Relaxed structures from a DFT study of the reaction N-H* + SiMe(OMe)3 → N-SiMe(OMe)2* + MeOH (first ligand exchange) on β-Si3N4(0001) with 6.0 NH2 and 6.0 NH per nm²

They can include metastable forms, forms that only their symmetry keeps from distorting, and reference structures, such as a clean host or a free molecule. Many lattices were held, and may come from another functional. Learned potentials proposed many of the starting structures, and made any amorphous part.

A slab (3 C, 53 H, 69 N, 2 O and 46 Si atoms), relaxed in r2SCAN+rVV10 with the first 60 atoms held:
173
Lattice="13.1581 0 0 -6.5791 11.3953 0 0 0 27.5" pbc="T T F"
H 10.907 0.976 6
H 6.859 1.361 6
H 1.971 1.461 6
H 4.328 4.775 6
H 0.28 5.159 6
H 8.55 5.26 6
H -2.251 8.573 6
H 6.859 8.958 6
H 1.971 9.058 6
H 4.546 1.866 6.36
H -0.657 2.727 6.36
H 9.269 3.005 6.359
H -2.033 5.664 6.36
H 5.922 6.525 6.36
H 2.689 6.803 6.359
H 4.546 9.463 6.36
H -0.657 10.323 6.36
H -3.89 10.602 6.359
N 8.772 0 7.197
Si 10.487 0.212 7.197
Si 7.731 1.379 7.197
Si 1.52 2.207 7.197
N -0.203 2.392 7.197
N 4.609 2.426 7.197
N 8.752 2.779 7.197
N 2.193 3.798 7.197
Si 3.908 4.011 7.197
Si 1.152 5.177 7.197
Si 8.099 6.006 7.197
N -1.97 6.225 7.197
N 6.376 6.191 7.197
N 2.173 6.577 7.197
N -4.386 7.597 7.197
Si -2.672 7.809 7.197
Si 7.731 8.975 7.197
Si 1.52 9.804 7.197
N -0.203 9.989 7.197
N 4.609 10.023 7.197
N -4.406 10.375 7.197
N 4.386 0 8.649
N 10.985 1.02 8.649
N 1.97 1.372 8.649
N 6.783 1.406 8.649
Si 5.059 1.591 8.649
Si -1.152 2.42 8.649
Si 9.251 3.586 8.649
N -2.193 3.799 8.649
N 4.406 4.818 8.649
N 0.203 5.205 8.649
N 8.549 5.171 8.649
Si -1.52 5.389 8.649
Si 5.427 6.218 8.649
Si 2.672 7.384 8.649
N 4.386 7.597 8.649
N -2.173 8.617 8.649
N 1.97 8.969 8.649
N 6.782 9.003 8.649
Si 5.059 9.188 8.649
Si -1.152 10.017 8.649
Si -3.908 11.183 8.649
Si 10.492 0.201 10.104
Si 7.739 1.39 10.102
Si 1.504 2.207 10.101
N -0.221 2.391 10.096
N 4.618 2.414 10.094
N 8.761 2.791 10.093
N 2.192 3.798 10.133
Si 3.914 3.998 10.1
Si 1.159 5.188 10.101
Si 8.087 6.007 10.101
N -1.962 6.211 10.094
N 6.362 6.19 10.093
N 2.183 6.588 10.092
N -4.386 7.598 10.132
Si -2.664 7.798 10.102
Si 7.739 8.988 10.1
Si 1.505 9.804 10.101
N -0.219 9.988 10.093
N 4.618 10.01 10.095
N -4.399 10.39 10.094
N 2.193 11.393 10.131
Si 2.673 7.398 11.548
N 4.385 0.004 11.642
N 10.988 0.999 11.561
N 1.949 1.376 11.556
N 6.798 1.423 11.553
Si 5.081 1.588 11.556
Si -1.166 2.406 11.559
Si 9.245 3.599 11.557
N -2.194 3.798 11.648
N 4.411 4.803 11.554
N 0.215 5.223 11.556
N 8.533 5.175 11.555
Si -1.506 5.385 11.556
Si 5.42 6.206 11.554
N 4.39 7.597 11.647
N -2.167 8.601 11.555
N 1.947 8.966 11.556
N 6.796 9.018 11.555
Si 5.076 9.185 11.556
Si -1.166 10.009 11.552
Si -3.911 11.201 11.554
N -0.16 2.42 12.94
N 4.563 2.454 12.934
N 8.748 2.726 12.936
N 6.425 6.222 12.937
N -2.014 6.251 12.939
N 2.201 6.507 12.936
N -0.165 10.023 12.931
N 4.554 10.047 12.938
N -4.398 10.324 12.936
Si 10.469 0.23 13.029
Si 7.716 1.366 13.03
Si 1.534 2.208 13.017
Si 3.898 4.02 13.012
Si 1.144 5.156 13.016
Si 8.121 6.007 13.018
Si -2.673 7.827 13.022
Si 7.734 8.959 13.01
Si 1.526 9.815 13.012
N 2.193 3.797 13.181
N -4.38 7.596 13.182
N 2.185 11.393 13.177
H 4.159 1.819 13.624
H 9.495 2.683 13.631
H -0.505 3.089 13.629
H -2.44 5.618 13.618
H 2.997 6.386 13.569
H 6.087 6.904 13.617
H 4.163 9.411 13.631
H -3.634 10.268 13.612
H -0.512 10.686 13.624
H 1.87 7.904 14.198
N 10.897 1.115 14.444
N 6.738 1.308 14.428
N 2.094 1.38 14.427
N 4.336 4.934 14.419
N 0.146 5.107 14.424
N 8.678 5.173 14.425
N -2.244 8.73 14.43
N 1.991 8.902 14.405
N 6.726 8.908 14.417
H 1.79 0.422 14.548
H 5.322 5.13 14.54
H -0.531 5.85 14.537
H 6.089 9.687 14.522
H 11.874 1.324 14.594
H 6.054 2.015 14.64
H 8.37 4.219 14.561
H -1.275 8.969 14.593
H 7.032 0.742 15.21
H 10.448 0.76 15.282
H 1.99 1.914 15.28
H 3.923 4.584 15.274
H 0.649 4.927 15.284
H 8.623 5.708 15.281
H -2.697 8.422 15.28
H 7.236 8.738 15.275
Si 1.873 9.298 16.044
H 4.629 8.866 16.07
O 0.554 10.258 16.276
O 3.123 10.227 16.594
H 5.158 10.42 16.743
H 2.621 7.084 16.84
H 0.859 7.181 16.784
C 4.397 9.639 16.814
C 1.766 7.736 17.046
H 5.966 0.085 17.423
C 0.25 10.822 17.544
H 4.448 9.189 17.813
H 7.673 0.009 17.93
H 1.748 7.931 18.122
H -0.007 10.043 18.272
